Computed values

Crystal & Symmetry & Functional & Result \\
\hline
Y$_2$Pt$_4$SnSi$_3$ & P$\bar{4}$m2, No. 115 & r²SCAN & electrons per atom (filled shells, Sn 5p) 2.7; band centre from the Fermi level (filled shells, Sn 5p) -4.42 eV; electrons per atom (filled shells, Si 3p) 2.9; band centre from the Fermi level (filled shells, Si 3p) -4.28 eV \\
Br$_6$In$_3$K$_2$Rb & C2/m & r2SCAN+rVV10 & electrons per atom (filled shells, Rb 4p) 6.0; band centre from the valence band top (filled shells, Rb 4p) -10.13 eV; electrons per atom (filled shells, K 3p) 6.0; band centre from the valence band top (filled shells, K 3p) -12.86 eV; electrons per atom (filled shells, In 5s) 1.9; band centre from the valence band top (filled shells, In 5s) -2.24 eV \\
ZrPd2Si2 & Cmc21 & r²SCAN & electrons per atom (filled shells, Zr 4d) 3.1; band centre from the Fermi level (filled shells, Zr 4d) -2.34 eV; electrons per atom (filled shells, Pd 4d) 9.2; band centre from the Fermi level (filled shells, Pd 4d) -4.32 eV; electrons per atom (filled shells, Si 3p) 2.9; band centre from the Fermi level (filled shells, Si 3p) -4.12 eV \\
RbHgGaF$_6$ & P312, No. 149 & r²SCAN & electrons per atom (filled shells, Rb 4p) 6.0; band centre from the valence band top (filled shells, Rb 4p) -6.99 eV; electrons per atom (filled shells, Hg 5d) 9.9; band centre from the valence band top (filled shells, Hg 5d) -3.42 eV; electrons per atom (filled shells, Ga 4s) 0.4; band centre from the valence band top (filled shells, Ga 4s) -5.23 eV \\
Cu$_{15}$Al$_4$Ge & P4/mmm, No. 123 & r²SCAN & electrons per atom (filled shells, Cu 3d) 9.7; band centre from the Fermi level (filled shells, Cu 3d) -3.54 eV; electrons per atom (filled shells, Al 3p) 2.7; band centre from the Fermi level (filled shells, Al 3p) -4.15 eV; electrons per atom (filled shells, Ge 4s) 1.6; band centre from the Fermi level (filled shells, Ge 4s) -9.20 eV \\
CsAuSiH$_6$ & P1, No. 1 & r²SCAN & electrons per atom (filled shells, Cs 5p) 6.0; band centre from the valence band top (filled shells, Cs 5p) -7.17 eV; electrons per atom (filled shells, Au 5d) 9.7; band centre from the valence band top (filled shells, Au 5d) -1.14 eV; electrons per atom (filled shells, Si 3p) 2.4; band centre from the valence band top (filled shells, Si 3p) -3.16 eV \\
Ti$_4$Zn$_3$In & P4/mmm, No. 123 & r²SCAN & electrons per atom (filled shells, Ti 3d) 3.1; band centre from the Fermi level (filled shells, Ti 3d) -1.52 eV; electrons per atom (filled shells, Zn 3d) 9.9; band centre from the Fermi level (filled shells, Zn 3d) -7.29 eV; electrons per atom (filled shells, In 5s) 1.3; band centre from the Fermi level (filled shells, In 5s) -6.32 eV \\
TaIrGa & P$\bar{6}$2m, No. 189 & r²SCAN & electrons per atom (filled shells, Ga 4p) 2.4; band centre from the Fermi level (filled shells, Ga 4p) -4.26 eV \\
Au$_4$SnP$_{10}$ & R3m, No. 160 & r²SCAN & electrons per atom (filled shells, P 3p) 3.5; band centre from the Fermi level (filled shells, P 3p) -5.09 eV \\
Y$_4$C$_5$ & Pbam, No. 55 & r²SCAN & electrons per atom (filled shells, Y 4d) 1.9; band centre from the Fermi level (filled shells, Y 4d) -2.86 eV; electrons per atom (filled shells, C 2p) 3.2; band centre from the Fermi level (filled shells, C 2p) -4.00 eV \\
HfRh$_3$B & Pm$\bar{3}$m, No. 221 & r²SCAN & electrons per atom (filled shells, Hf 5d) 2.6; band centre from the Fermi level (filled shells, Hf 5d) -3.46 eV; electrons per atom (filled shells, Rh 4d) 8.3; band centre from the Fermi level (filled shells, Rh 4d) -3.32 eV; electrons per atom (filled shells, B 2p) 2.4; band centre from the Fermi level (filled shells, B 2p) -5.27 eV \\
Y$_6$CrBi$_2$ & P$\bar{6}$2m, No. 189 & r2SCAN+rVV10 & electrons per atom (filled shells, Y 4d) 2.1; band centre from the Fermi level (filled shells, Y 4d) -1.49 eV; electrons per atom (filled shells, Cr 3d) 4.9; band centre from the Fermi level (filled shells, Cr 3d) -1.82 eV; electrons per atom (filled shells, Bi 6s) 1.6; band centre from the Fermi level (filled shells, Bi 6s) -11.38 eV \\
Zr10Ga3Sb3 & P-62m & r²SCAN & electrons per atom (filled shells, Sb 5s) 1.4; band centre from the Fermi level (filled shells, Sb 5s) -10.49 eV; electrons per atom (filled shells, Sb 5p) 3.5; band centre from the Fermi level (filled shells, Sb 5p) -3.78 eV \\
C$_{20}$H$_{12}$CuN$_2$O$_4$ & C2/c, No. 15 & r2SCAN+rVV10 & electrons per atom (filled shells, N 2p) 3.4; band centre from the valence band top (filled shells, N 2p) -5.37 eV; electrons per atom (filled shells, H 1s) 0.7; band centre from the valence band top (filled shells, H 1s) -6.26 eV; electrons per atom (filled shells, Cu 3d) 9.3; band centre from the valence band top (filled shells, Cu 3d) -2.24 eV \\
Y$_2$PdSi$_3$ & Fmmm, No. 69 & r²SCAN & electrons per atom (filled shells, Y 4d) 2.1; band centre from the Fermi level (filled shells, Y 4d) -2.61 eV; electrons per atom (filled shells, Pd 4d) 9.3; band centre from the Fermi level (filled shells, Pd 4d) -4.09 eV; electrons per atom (filled shells, Si 3p) 3.0; band centre from the Fermi level (filled shells, Si 3p) -3.58 eV \\
SrCl$_2$F$_8$ & I422, No. 97 & r²SCAN & electrons per atom (filled shells, Cl 3p) 3.4; band centre from the valence band top (filled shells, Cl 3p) -4.37 eV; electrons per atom (filled shells, F 2p) 5.4; band centre from the valence band top (filled shells, F 2p) -2.62 eV \\